hexagonal Zr2N2Se (P63/mmc, #194)
functional: r2SCAN, of the electrons alone, at long wavelengths
refractive index (RI): 3.060
birefringence: 0.095

monoclinic LiBe3AlS5 (P21, #4)
functional: r2SCAN, of the electrons alone
refractive index (RI): 2.152
birefringence: 0.020

rhombohedral CsLuTe2 (R-3m, #166)
functional: r2SCAN, of the electrons alone, at long wavelengths
refractive index (RI): 2.425
birefringence: 0.267

AgPO3 (P21/c)
functional: r2SCAN, of the electrons alone, at long wavelengths
refractive index (RI): 1.779
birefringence: 0.015

hexagonal CsMgCl3 (P63/mmc)
functional: r2SCAN, of the electrons alone, at long wavelengths
refractive index (RI): 1.615
birefringence: 0.012

trigonal LiAcSbH (P3m1, #156)
functional: r2SCAN, of the electrons alone, at long wavelengths
refractive index (RI): 3.168
birefringence: 0.129

Sr2YSbO6 (Fm-3m)
functional: r2SCAN, of the electrons alone, at long wavelengths
refractive index (RI): 1.920
birefringence: 0.000

rhombohedral CsLaO2 (R-3m, #166)
functional: r2SCAN, of the electrons alone, at long wavelengths
refractive index (RI): 1.949
birefringence: 0.092

trigonal NaBeSi2P (P3m1, #156)
functional: r2SCAN, of the electrons alone
refractive index (RI): 3.078
birefringence: 0.315

ScInF6 (R-3)
functional: r2SCAN, of the electrons alone, at long wavelengths
refractive index (RI): 1.468
birefringence: 0.009

Cs2PoSe2 (Immm)
functional: r2SCAN, of the electrons alone, at long wavelengths
refractive index (RI): 2.508
birefringence: 1.156

cubic Rb3TlF6 (Fm-3m, #225)
functional: r2SCAN, of the electrons alone, at long wavelengths
refractive index (RI): 1.445
birefringence: 0.000

trigonal Li2HfF6 (P-31m, #162)
functional: r2SCAN, of the electrons alone, at long wavelengths
refractive index (RI): 1.493
birefringence: 0.007

orthorhombic GaTeCl (Pnnm, #58)
functional: r2SCAN, of the electrons alone, at long wavelengths
refractive index (RI): 2.364
birefringence: 0.517

monoclinic MgF2 (C2/m, #12)
functional: r2SCAN, of the electrons alone, at long wavelengths
refractive index (RI): 1.330
birefringence: 0.026
measured: MgF2 (P42/mnm): refractive index = 1.34 (polycrystal, at 5000 nm), size of the birefringence = 0.012 (single crystal, green light, optically positive)

monoclinic LiAlF4 (C2/m, #12)
functional: r2SCAN, of the electrons alone, at long wavelengths
refractive index (RI): 1.255
birefringence: 0.016